ReMnSr2O6 (space group Fm-3m), under 16 GPa pressure
functional: GGA-PBEsol
remark: doubtful
atomic volume: 10.8 Å3/atom

Pt2CoFe9 (space group C2/m), (001) plane strained biaxially by +1.5%
functional: GGA-PBEsol
total magnetic moment per atom: 2.24 Bohr magnetons per atom